Formula, Space group, Theory, Cell volume per atom [Å³ per atom]
InGa3As4, P-43m, HSE06+D3, 23.3
Li3Zn2FeO6 (lithium zinc iron oxide), "C2/m, monoclinic", r2SCAN+U, 8.9
LaGaSi (lanthanum gallium silicide), "I41md, tetragonal", r2SCAN+rVV10, 22.2
BeCdSn2P4 (beryllium cadmium tin phosphide), "I-4, tetragonal", r2SCAN, 22.6